| Crystal | Case | Functional | Remark | k∥-conserving fraction of electron reflection | Share of reflected electrons that change band |
|---|---|---|---|---|---|
| SiC/W(100) interface with a thin melt-quenched SiC layer on bcc W | layer of 44 atoms per nm², mean of 2 samples, 161 Å² surface cell | r2SCAN | not checked against measurements; a learned potential made the layer; the bare face reconstructs in this cell | 0.58 | 0.29 |
| hcp-Ru(0001) slab with one Si atom adsorbed per supercell | 101 Å² surface cell | r2SCAN | not checked against measurements | 0.68 | 0.27 |
| bcc Mo(211) with one adsorbed Si atom per cell | 146 Å² surface cell | r2SCAN | not checked against measurements | 0.66 | 0.29 |
| Si-terminated fluorite CoSi2(100) with one adsorbed F atom per cell | 113 Å² surface cell | r2SCAN | not checked against measurements; the bare face reconstructs in this cell | 0.45 | 0.47 |